dissociative attachment of a free electron to SiF$_3$(NiPr$_2$) (gas phase, products SiF$_2$(NiPr$_2$)⁻ and F) | ωB97M-V//ωB97X-D3(BJ) (remark: not checked against measurements) | thermochemical threshold energy at 0 K: 5.17 eV
electron-induced ion-pair dissociation of gaseous GeF$_4$(NH$_3$) into NH$_3$⁺ and GeF$_4$⁻ | ωB97M-V//ωB97X-D3(BJ) (remark: not checked against measurements) | thermochemical threshold energy at 0 K: 9.34 eV
reaction SnH$_2$(thf)(g) + e⁻ → SnH(thf)⁻(g, loosely bound fragments) + H(g), thf: tetrahydrofuran | ωB97M-V//ωB97X-D3(BJ) (remark: not checked against measurements) | thermochemical threshold energy at 0 K: 1.94 eV
the gas-phase dissociative electron attachment e⁻ + IrCp(py) → Ir(py) + Cp⁻, py: pyridine | PBE0-D3(BJ)//ωB97X-D3(BJ) (remark: not checked against measurements) | thermochemical threshold energy at 0 K: 3.35 eV
Mo⁻ formation from gaseous Mo(PF$_3$) by electron attachment with loss of neutral PF$_3$ | CCSD(T)//ωB97X-D3(BJ) (remark: not checked against measurements; a ground state's spin is unsure) | thermochemical threshold energy at 0 K: -0.63 eV
the gas-phase dissociative electron attachment e⁻ + GeMe3I → GeMe2I⁻ + CH3 | r2SCAN-D4//ωB97X-D3(BJ) (remark: not checked against measurements) | thermochemical threshold energy at 0 K: 0.94 eV
dissociative electron attachment to gas-phase C$_2$Cl$_4$ yielding Cl⁻ and CCl$_2$CCl, parent molecule: tetrachloroethylene | ωB97M-V//ωB97X-D3(BJ) (remark: not checked against measurements) | thermochemical threshold energy at 0 K: 0.27 eV
gas-phase ion-pair process e⁻ + WF$_2$(NH$_2$) → WF$_2$⁺ + NH$_2$⁻ + e⁻ | PBE0-D3(BJ)//ωB97X-D3(BJ) (remark: not checked against measurements; a ground state's spin is unsure) | thermochemical threshold energy at 0 K: 11.73 eV
gas-phase dissociative electron attachment e⁻ + Al(EtCp) → Al⁻ + EtCp | B2GP-PLYP-D3(BJ)//ωB97X-D3(BJ) (remark: not checked against measurements) | thermochemical threshold energy at 0 K: 3.63 eV
gas-phase dissociative ionization e⁻ + RuMe(CO) → Ru(CO)⁺ + CH3 + 2 e⁻ | ωB97M-V//ωB97X-D3(BJ) (remark: not checked against measurements) | thermochemical threshold energy at 0 K: 9.68 eV
the gas-phase ion-pair formation e⁻ + ZrOF → ZrF⁺ + O⁻ + e⁻ | r2SCAN-D4//ωB97X-D3(BJ) (remark: not checked against measurements) | thermochemical threshold energy at 0 K: 13.03 eV
W(CO)$_4$⁺ + NH$_3$ + 2e⁻ channel in electron ionization of gas-phase W(CO)$_4$(NH$_3$) | r2SCAN-D4//ωB97X-D3(BJ) (remark: not checked against measurements) | thermochemical threshold energy at 0 K: 9.92 eV
gas-phase ion-pair formation e⁻ + PhNHMe → Ph⁻ + NHMe⁺ (rearranged) + e⁻, parent molecule: N-methylaniline | B2GP-PLYP-D3(BJ)//ωB97X-D3(BJ) (remark: not checked against measurements) | thermochemical threshold energy at 0 K: 9.16 eV
reaction GeBrI$_2$(g) + e⁻ → GeI$_2$⁺(g) + Br⁻(g) + e⁻ | ωB97M-V//ωB97X-D3(BJ) (remark: not checked against measurements) | thermochemical threshold energy at 0 K: 7.32 eV
appearance of Br⁺ from gaseous BH$_2$Br under electron impact (co-products: BH$_2$ + 2 e⁻) | r2SCAN-D4//ωB97X-D3(BJ) (remark: not checked against measurements) | thermochemical threshold energy at 0 K: 16.31 eV
gas-phase dissociative ionization e⁻ + AlH(NEtMe) → AlH⁺ + NEtMe + 2 e⁻ | ωB97M-V//ωB97X-D3(BJ) (remark: not checked against measurements) | thermochemical threshold energy at 0 K: 10.46 eV
gas-phase dissociative ionization e⁻ + TeHPh → TeH + Ph⁺ + 2 e⁻ | r2SCAN-D4//ωB97X-D3(BJ) (remark: not checked against measurements) | thermochemical threshold energy at 0 K: 10.69 eV
neutral loss of CO on electron ionization of gaseous Mo(CO)₄(PF₃) (products: Mo(CO)₃(PF₃)⁺ + CO + 2 e⁻) | PBE0-D3(BJ)//ωB97X-D3(BJ) (remark: not checked against measurements) | thermochemical threshold energy at 0 K: 9.88 eV
gas-phase dissociative ionization e⁻ + Se(OH)(OMe) → Se(OMe) + OH⁺ + 2 e⁻ | PBE0-D3(BJ)//ωB97X-D3(BJ) (remark: not checked against measurements) | thermochemical threshold energy at 0 K: 15.75 eV
the gas-phase dissociative ionization e⁻ + SbO2(OH) → SbO2 + OH⁺ + 2 e⁻ | ωB97M-V//ωB97X-D3(BJ) (remark: not checked against measurements) | thermochemical threshold energy at 0 K: 15.68 eV
dissociative attachment of a free electron to MoSCl$_3$ (gas phase, products MoCl$_3$⁻ and S) | B2GP-PLYP-D3(BJ)//ωB97X-D3(BJ) (remark: not checked against measurements) | thermochemical threshold energy at 0 K: 2.02 eV
gas-phase dissociative electron attachment e⁻ + ScH(vinyl)2 → ScH(vinyl) + C2H3⁻ | CCSD(T)//ωB97X-D3(BJ) (remark: not checked against measurements) | thermochemical threshold energy at 0 K: 3.05 eV
appearance of Cl⁺ from gaseous ReO$_2$Cl under electron impact (co-products: ReO$_2$ + 2 e⁻) | CCSD(T)//ωB97X-D3(BJ) (remark: not checked against measurements; some of this molecule's thresholds have a large triples correction) | thermochemical threshold energy at 0 K: 17.67 eV
gas-phase ion-pair formation e⁻ + EtSH → CH3CHSH⁺ + H⁻ + e⁻, parent molecule: ethanethiol | r2SCAN-D4//ωB97X-D3(BJ) (remark: not checked against measurements) | thermochemical threshold energy at 0 K: 10.04 eV
the gas-phase dissociative electron attachment e⁻ + ZnHBr → ZnBr⁻ + H | r2SCAN-D4//ωB97X-D3(BJ) (remark: not checked against measurements) | thermochemical threshold energy at 0 K: 1.15 eV
gas-phase dissociative ionization e⁻ + PO(OMe) → P(OMe)⁺ + O + 2 e⁻ | r2SCAN-D4//ωB97X-D3(BJ) (remark: not checked against measurements) | thermochemical threshold energy at 0 K: 15.06 eV
gas-phase ion-pair formation e⁻ + IrCp(CO)(py) → Ir(CO)(py)⁺ + Cp⁻ + e⁻, py: pyridine | r2SCAN-D4//ωB97X-D3(BJ) (remark: not checked against measurements) | thermochemical threshold energy at 0 K: 8.53 eV
the gas-phase dissociative electron attachment e⁻ + YH2(OH) → YH2⁻ + OH | r2SCAN-D4//ωB97X-D3(BJ) (remark: not checked against measurements) | thermochemical threshold energy at 0 K: 4.58 eV
gas-phase dissociative ionization e⁻ + AlCl(NMe3) → AlCl⁺ + NMe3 + 2 e⁻ | PBE0-D3(BJ)//ωB97X-D3(BJ) (remark: not checked against measurements) | thermochemical threshold energy at 0 K: 9.79 eV
O-atom loss on electron ionization of gaseous SnO(OH) (products: Sn(OH)⁺ + O + 2 e⁻) | CCSD(T)//ωB97X-D3(BJ) (remark: not checked against measurements) | thermochemical threshold energy at 0 K: 10.21 eV
gas-phase dissociative electron attachment e⁻ + Ta(NMe2)3 → Ta(NMe2)2 + NMe2⁻ | PBE0-D3(BJ)//ωB97X-D3(BJ) (remark: not checked against measurements) | thermochemical threshold energy at 0 K: 3.25 eV
the gas-phase ion-pair formation e⁻ + SnF → Sn⁺ + F⁻ + e⁻ | r2SCAN-D4//ωB97X-D3(BJ) (remark: not checked against measurements) | thermochemical threshold energy at 0 K: 8.95 eV